compound, case, method, remark, O K-edge XAS peak cross-section (1st of 3 peaks) [Mb], "σ_peak (O K-edge, 2nd of 3 peaks) [Mb]", photoabsorption cross-section σ at the 3rd of 3 O K-edge peaks [Mb]
low-density amorphous InGaZnO₄ (5.24 g/cm³), "O atom (neighbours Ga at 1.81 Å (which has 4 O), Zn at 1.90 Å (4 O), Zn at 1.95 Å (4 O)), melt-quench model no. 6, without defects, 1 eV smearing, energy calibration from the experimental ZnO peak position", LAK with a full core hole on r²SCAN geometries, not checked against measurements; a learned potential made the glass, 1.00, 0.60, 0.51